DFT results

The (11-20) surface of RbCdIrCl6 [P312] (9.8 Å film) was studied in HSE06, where its ionization potential equals 7.2 eV.
a scheelite-type lithium scandium tetrafluoride(001) slab (10.0 Å slab) was studied in HSE06, where its ionization potential equals 10.8 eV.